Compound  Space group  Case  Theory  Remark  C_Q(⁶⁹Ga) [MHz]  Spin density integrated over the atom's Voronoi cell [electrons]
β-gallium oxide  -  point defect K_Ga, charge -1, spin 1/2, on the Ga site with 6 O at a mean 2.00 Å, about C1 symmetry, nucleus: Ga with 6 O at 1.93 to 2.08 Å, 3.26 Å from the atom with the most spin  r2SCAN on HSE06 geometries  this charge is never the stable one  9.65  -0.002
wurtzite GaN  P63mc  Mn on Ga's site next to a vacancy of Ga, charge 0, spin 5/2, about Cs symmetry, nucleus: Ga with 4 N at 1.95 Å, 3.19 Å from the atom with the most spin, mean of 2 alike  DD-PBE0 on HSE06 geometries  may be spin-contaminated  -2.08  0.008